{"formula": "orthorhombic YAcSr2O4I2", "sg": "No. 38", "xc": "r2SCAN meta-GGA", "remark": "doubtful", "m_h* (harmonic average over directions) [m_e]": 1.887}
{"formula": "AgPbI3", "sg": "Cmc21", "case": "sheet, 1 layer", "xc": "r2SCAN+D3(BJ)", "remark": "doubtful: the result may have an error that comes from the set-up or the analysis", "m_h* (harmonic average over directions) [m_e]": 1.030}
{"formula": "orthorhombic MgP2", "sg": "No. 33", "xc": "GLLB-SC", "m_h* (harmonic average over directions) [m_e]": 0.973}
{"formula": "triclinic GaAl3Ag4Se8", "sg": "No. 1", "xc": "DFT-LDA", "m_h* (harmonic average over directions) [m_e]": 0.341}